Calculations on an O atom (of a hydroxyl; neighbours Ga at 1.88 Å (which has 4 O), In at 2.24 Å (6 O), Zn at 2.25 Å (5 O); H at 1.001 Å; 1.0 Å from the defect) at interstitial H (charge +1; as a hydroxyl; nearest metals Ga at 2.3 Å, Ga at 2.7 Å, Zn at 2.7 Å, In at 2.8 Å and Zn at 3.0 Å) in InGaZnO₄ quenched into the amorphous state at 270 K ps⁻¹ with r2SCAN with half a core hole (remark: such values missed their lab check; a learned potential made the glass) yield an oxygen K-edge absorption threshold shift ΔE relative to the same atom in the absence of the defect of 2.12 eV and an O K-edge absorption centroid shift relative to the same atom without the defect of 1.37 eV.